When Fe2LiO4Sc (space group No. 123) is calculated with HSE03, the largest on-site spin moment is 3.559 μB.